Q: What does LDA give for In12Ga3Si2N13 [#5] (pair in the far arrangement)?
A: The cell spin magnetic moment is 1.906 Bohr magnetons and the highest spin magnetic moment among all atomic sites is 0.276 Bohr magnetons.